{"compound": "Rb3Al4SbBr12", "space_group": "I23", "method": "r²SCAN+rVV10", "theoretical density [g/cm³]": 3.60, "cohesion energy [eV/atom]": 3.33}
{"compound": "HoPd2Ge2", "space_group": "P4/nmm", "method": "DFT (PBEsol)", "theoretical density [g/cm³]": 9.77, "N(EF) [per eV per atom]": 0.53}
{"compound": "V2WOs2Si", "space_group": "P4/mmm", "method": "DFT (PBEsol)", "theoretical density [g/cm³]": 14.40, "N(EF) [per eV per atom]": 0.53}
{"compound": "CsSbAsF7", "space_group": "Cm", "method": "DFT (r2SCAN)", "theoretical density [g/cm³]": 3.85, "cohesion energy [eV/atom]": 3.77}
{"compound": "ScAl3C3", "space_group": "R-3m", "method": "r²SCAN+rVV10", "theoretical density [g/cm³]": 3.31, "cohesion energy [eV/atom]": 5.96, "N(EF) [per eV per atom]": 0.082}
{"compound": "In2Se2S", "space_group": "R3m", "method": "optB86b-vdW", "theoretical density [g/cm³]": 5.29}
{"compound": "Nb3SbS6", "space_group": "P6_3/mcm", "method": "DFT (r2SCAN)", "theoretical density [g/cm³]": 4.84, "E_compound − E_competing phases [meV atom⁻¹]": 18, "cohesion energy [eV/atom]": 5.05}
{"compound": "RbNb(PO4)2", "space_group": "C2/c", "method": "DFT (r2SCAN)", "theoretical density [g/cm³]": 3.20, "E_compound − E_competing phases [meV atom⁻¹]": -14, "cohesion energy [eV/atom]": 5.66}
{"compound": "KSn2Br5", "space_group": "I4/mcm", "method": "DFT (r2SCAN)", "theoretical density [g/cm³]": 4.31, "E_compound − E_competing phases [meV atom⁻¹]": -10, "cohesion energy [eV/atom]": 2.89}
{"compound": "KNa2Li(SO4)2", "space_group": "P-3", "method": "DFT (r2SCAN)", "theoretical density [g/cm³]": 2.81, "E_compound − E_competing phases [meV atom⁻¹]": 17, "cohesion energy [eV/atom]": 4.37}
{"compound": "Cu4TiSe4", "space_group": "P-43m", "method": "DFT (r2SCAN)", "theoretical density [g/cm³]": 5.80, "E_compound − E_competing phases [meV atom⁻¹]": 6, "cohesion energy [eV/atom]": 3.95}
{"compound": "Ga(NO2)(NO3)4", "space_group": "C2", "method": "r²SCAN+D4", "theoretical density [g/cm³]": 2.43, "E_compound − E_competing phases [meV atom⁻¹]": -8}
{"compound": "LiRhInAl", "space_group": "F-43m", "method": "DFT (r2SCAN)", "theoretical density [g/cm³]": 6.85, "E_compound − E_competing phases [meV atom⁻¹]": 202, "cohesion energy [eV/atom]": 3.82, "N(EF) [per eV per atom]": 0.34}
{"compound": "SeO2", "space_group": "Pmc21", "method": "DFT (r2SCAN)", "theoretical density [g/cm³]": 4.16, "E_compound − E_competing phases [meV atom⁻¹]": 8, "cohesion energy [eV/atom]": 3.43, "measured": "SeO2 (downeyite, P42/mbc): density 4.15 g/cm³"}
{"compound": "HgSCN", "space_group": "Pnnm", "method": "DFT (r2SCAN)", "theoretical density [g/cm³]": 4.79, "E_compound − E_competing phases [meV atom⁻¹]": 387, "cohesion energy [eV/atom]": 3.69, "measured": "HgSCN (phase not stated): density 5.318 g/cm³"}
{"compound": "rhombohedral cesium tribromogermanate", "space_group": "R3m", "method": "r²SCAN+rVV10", "theoretical density [g/cm³]": 4.24, "cohesion energy [eV/atom]": 3.10}
{"compound": "Sc2ZrB4H2", "space_group": "R-3m", "method": "DFT (r2SCAN)", "theoretical density [g/cm³]": 4.31, "E_compound − E_competing phases [meV atom⁻¹]": 54, "cohesion energy [eV/atom]": 5.66, "N(EF) [per eV per atom]": 0.31}
{"compound": "ThW2O8 (thorium(IV) tungstate)", "space_group": "I4/m", "method": "DFT (r2SCAN)", "theoretical density [g/cm³]": 5.67, "cohesion energy [eV/atom]": 6.87}
{"compound": "Na2Li2HfTe4", "space_group": "C2/m", "method": "DFT (r2SCAN)", "theoretical density [g/cm³]": 4.94, "E_compound − E_competing phases [meV atom⁻¹]": 49, "cohesion energy [eV/atom]": 3.39}
{"compound": "HgTeO3", "space_group": "P21", "method": "r²SCAN+rVV10", "theoretical density [g/cm³]": 7.89, "E_compound − E_competing phases [meV atom⁻¹]": 52, "cohesion energy [eV/atom]": 3.19, "measured": "HgTeO3 (phase not stated): density 7.66 g/cm³"}
{"compound": "ScZrB2C", "space_group": "R3m", "method": "DFT (r2SCAN)", "theoretical density [g/cm³]": 4.96, "E_compound − E_competing phases [meV atom⁻¹]": 85, "N(EF) [per eV per atom]": 0.26}
{"compound": "Sn3Se2S4", "space_group": "P-3m1", "method": "r²SCAN+rVV10", "theoretical density [g/cm³]": 4.91, "cohesion energy [eV/atom]": 3.61}
{"compound": "PbWO4 (lead tungsten oxide)", "space_group": "I4_1/amd", "method": "r²SCAN+rVV10", "theoretical density [g/cm³]": 7.38, "cohesion energy [eV/atom]": 5.85, "measured": "PbWO4 (I41/a): density 8.2 g/cm³ (single crystal)"}
{"compound": "inverse perovskite Ca3TlN", "method": "DFT (r2SCAN)", "theoretical density [g/cm³]": 4.73, "E_compound − E_competing phases [meV atom⁻¹]": 27, "cohesion energy [eV/atom]": 3.39, "N(EF) [per eV per atom]": 0.55}
{"compound": "InCrF4", "space_group": "P4/mmm", "method": "DFT (r2SCAN)", "theoretical density [g/cm³]": 4.35, "E_compound − E_competing phases [meV atom⁻¹]": 52, "cohesion energy [eV/atom]": 4.21}
{"compound": "Pt2B", "space_group": "P-3m1", "method": "r²SCAN+rVV10", "theoretical density [g/cm³]": 17.02, "E_compound − E_competing phases [meV atom⁻¹]": 101, "cohesion energy [eV/atom]": 6.35, "N(EF) [per eV per atom]": 0.30}
{"compound": "Pd3PtAl3Si", "space_group": "R3", "method": "DFT (r2SCAN)", "theoretical density [g/cm³]": 9.07, "E_compound − E_competing phases [meV atom⁻¹]": 17, "cohesion energy [eV/atom]": 5.05, "N(EF) [per eV per atom]": 0.22}
{"compound": "grumiplucite (Bi2HgS4)", "method": "r²SCAN+D4", "theoretical density [g/cm³]": 6.93, "E_compound − E_competing phases [meV atom⁻¹]": -13, "measured": "density 7.02 g/cm³ (grumiplucite, calculated from X-ray cell)"}
{"compound": "BaSb4Te3", "space_group": "P4/mmm", "method": "DFT (PBEsol)", "theoretical density [g/cm³]": 6.35, "N(EF) [per eV per atom]": 0.58}
{"compound": "MoCd4S2", "space_group": "P3m1", "method": "r²SCAN+rVV10", "theoretical density [g/cm³]": 7.20, "E_compound − E_competing phases [meV atom⁻¹]": 80, "cohesion energy [eV/atom]": 2.87, "N(EF) [per eV per atom]": 0.39}
{"compound": "CuBeGe3As5", "space_group": "P1", "method": "DFT (r2SCAN)", "theoretical density [g/cm³]": 5.25, "E_compound − E_competing phases [meV atom⁻¹]": 10, "cohesion energy [eV/atom]": 3.49}
{"compound": "NaCoO2 (sodium cobalt oxide)", "space_group": "R3m", "method": "r²SCAN+U", "theoretical density [g/cm³]": 5.02, "E_compound − E_competing phases [meV atom⁻¹]": 35}